crystal, symmetry, case, theory, DOS near EF (about ±0.4 eV) [states/eV per atom]
trigonal Ba2SrAg6 intermetallic, P-31m, "C_i^0, 27-site supercell", r²SCAN+D3(BJ)-ATM+SOC, 0.404